Q: What does GGA-PBEsol give for the band of the Si-O stretch of OH bonded to Si (mixed with the bend of OH bonded to Si; motion of the slab's own bonds; the lower in wavenumber of 2 such; one mode per cell) at the reacting site before the step O-MoCl4* + H2O → O-MoCl3(OH)* + HCl (earlier: MoCl5 binds at O-H and loses Cl as HCl) on α-cristobalite SiO2(101) with 4.9 single silanols per nm² (1.6 nm² cell) (remark: such values missed their lab check in r2SCAN+rVV10)?
A: The harmonic vibrational wavenumber ν̃ is 898 cm-1.